Computed values

Within r2SCAN+rVV10, MgGa2TeSe3 in P1 (at 300 K) is found to have a lattice thermal conductivity (a) of 5.3 W/(m K), a lattice thermal conductivity (b) of 5.3 W/(m K) and a lattice thermal conductivity (c) of 7.3 W/(m K).

CrP₂S₆ in R3 (T = 600 K) was studied in r2SCAN+rVV10 (remark: metallic, and in good metals electrons carry most of the heat; the lattice part leaves out scattering by electrons, so may be too high), where its lattice thermal conductivity (a) equals 5.4 W/(m K), its lattice thermal conductivity (b) equals 5.4 W/(m K) and its lattice thermal conductivity (c) equals 1.0 W/(m K).

Within DFT (r2SCAN), Bi₂MgPdO₆ in P2₁/c (T = 600 K) is found to have a lattice thermal conductivity of 2.0 W/(m K), an isotopically pure lattice thermal conductivity of 2.0 W/(m K), a lattice thermal conductivity in 100 nm grains of 1.7 W/(m K), a lattice thermal diffusivity of 0.62 mm²/s, an isochoric heat capacity of 3.15 MJ/(m³ K) and a heat capacity weighted anharmonic linewidth percent of frequency of 7.1.

Ni3PtO2(BO3)2 in C2/m (at 300 K) was studied in r2SCAN+U, where its lattice thermal conductivity equals 23 W/(m K), its isotopically pure lattice thermal conductivity equals 23 W/(m K), its lattice thermal conductivity in 100 nm grains equals 12 W/(m K), its lattice thermal diffusivity equals 8.0 mm²/s, its isochoric heat capacity equals 2.85 MJ/(m³ K) and its heat capacity weighted anharmonic linewidth percent of frequency equals 0.93.

Within r2SCAN+U, Bi₂NiGaO₆ in R3 (T = 300 K) is found to have a lattice thermal conductivity of 4.5 W/(m K), an isotopically pure lattice thermal conductivity of 4.5 W/(m K), a lattice thermal conductivity in 100 nm grains of 2.8 W/(m K), a lattice thermal diffusivity of 1.6 mm²/s, an isochoric heat capacity of 2.81 MJ/(m³ K) and a heat capacity weighted anharmonic linewidth percent of frequency of 3.6.

BaMg2BiSb in P3m1 (at 600 K) was studied in r2SCAN+rVV10, where its lattice thermal conductivity (a) equals 2.5 W/(m K), its lattice thermal conductivity (b) equals 2.5 W/(m K) and its lattice thermal conductivity (c) equals 2.0 W/(m K).

Within DFT (r2SCAN), Cs2Mo3O9(SeO3) in P63 (at 300 K) is found to have a lattice thermal conductivity (a) of 1.3 W/(m K), a lattice thermal conductivity (b) of 1.3 W/(m K) and a lattice thermal conductivity (c) of 0.56 W/(m K).

Within DFT (r2SCAN), ordered Ba₀.₅Sr₀.₅Hf₀.₅Zr₀.₅O₃ in P2₁ (T = 300 K) is found to have a lattice thermal conductivity of 2.0 W/(m K), an isotopically pure lattice thermal conductivity of 2.0 W/(m K), a lattice thermal conductivity in 100 nm grains of 1.9 W/(m K), a lattice thermal diffusivity of 0.83 mm²/s, an isochoric heat capacity of 2.41 MJ/(m³ K) and a heat capacity weighted anharmonic linewidth percent of frequency of 4.9.

ZnTa2O6 in Imm2 (at 300 K) was studied in DFT (r2SCAN), where its lattice thermal conductivity (a) equals 5.2 W/(m K), its lattice thermal conductivity (b) equals 5.3 W/(m K) and its lattice thermal conductivity (c) equals 3.5 W/(m K).

Within r2SCAN+rVV10, BaMnBiF in P4/nmm (T = 300 K) is found to have a lattice thermal conductivity of 4.1 W/(m K), an isotopically pure lattice thermal conductivity of 4.1 W/(m K), a lattice thermal conductivity in 100 nm grains of 2.6 W/(m K), a lattice thermal diffusivity of 2.6 mm²/s, an isochoric heat capacity of 1.58 MJ/(m³ K) and a heat capacity weighted anharmonic linewidth percent of frequency of 1.5.

ordered FeTe₀.₂₅Se₀.₇₅ in Amm2 (T = 300 K) was studied in r2SCAN+rVV10, where its lattice thermal conductivity (a) equals 7.3 W/(m K), its lattice thermal conductivity (b) equals 5.8 W/(m K) and its lattice thermal conductivity (c) equals 1.6 W/(m K).

Within r2SCAN+rVV10, ScP₂S₆ in R3 (T = 600 K) (remark: metallic, and in good metals electrons carry most of the heat; the lattice part leaves out scattering by electrons, so may be too high) is found to have a lattice thermal conductivity (a) of 2.0 W/(m K), a lattice thermal conductivity (b) of 2.0 W/(m K) and a lattice thermal conductivity (c) of 0.67 W/(m K).